Simulation summary

Formula & Symmetry & Theory & Result \\
\hline
Li3CmS3 & R-3 & r2SCAN & hull distance 12 meV atom⁻¹; energy of cohesion 4.26 eV per atom; mass density 4.31 g/cm^3; net magnetic moment 0.00 μB per formula unit; energy of formation including the spin-orbit interaction -1.766 eV per atom \\
triclinic TcLiNa3O5 & P-1, No. 2 & r2SCAN & cell volume per atom 11.1 Å³ per atom \\